Ga2Ge2O7 in C2/c by DFT-HSE06 => computed VBM–CBM gap 4.73 eV
SrAu$_2$Al$_5$(103) surface in Immm by DFT-r2SCAN => surface energy per unit area 0.91 J m-2
SmAl3(BO3)4 in R32, No. 155 by DFT-r2SCAN => self-trapped hole level depth 2.47 eV, self-trapping energy for holes 0.999 eV
Ta$_{11}$RuSi$_{24}$ in C2 by DFT-PBEsol => volume 14.2 A^3/atom
Sn$_7$Ge$_{16}$WO$_{48}$ in C2 by DFT-r2SCAN (remark: the magnetic order is undecided) => net magnetic moment μ 0.03 μB per atom
Hf$_{12}$Sn$_3$IrO$_{32}$ in C2 by DFT-r2SCAN => volume 12.1 A^3/atom
Na$_8$TbPaMo$_8$O$_{32}$(100) surface in I$\bar{4}$ by DFT-r2SCAN (remark: perhaps lowered by a distortion) => surface energy per unit area 0.65 J m-2
TlAuO$_2$ in R$\bar{3}$m by r²SCAN+rVV10 => formation enthalpy -0.52 eV per atom
Rb$_2$TiTeO$_6$ in Fm$\bar{3}$m by DFT-r2SCAN => volume 12.5 A^3/atom
Sc$_{12}$Al$_{11}$SbN$_{24}$ in Pm by DFT-HSE06 => computed E$_g$^SOC 1.98 eV, mass per unit volume 3.64 g/cm3, decomposition energy ΔE$_d$ (compound minus competing phases) 253 meV atom⁻¹
Zr3W(P2O7)4 in P1 by DFT-r2SCAN => volume 14.7 A^3/atom
LaB$_2$O$_4$Cl in P$\bar{1}$ by DFT-r2SCAN => bulk modulus B$_0$ 79 GPa